Calculated properties

Compound & Symmetry & Case & Theory & IP [eV] \\
\hline
ordered Mg$_{0.5}$Cd$_{0.5}$S & Cm, no. 8 & (010) slab, 8.1 Å film & DFT-r2SCAN & 6.56 \\
sodium chromium selenide (NaCrSe$_{2}$) & R3m, no. 160 & (11$\bar{2}$0) slab, 9.3 Å film & HSE03 & 4.77 \\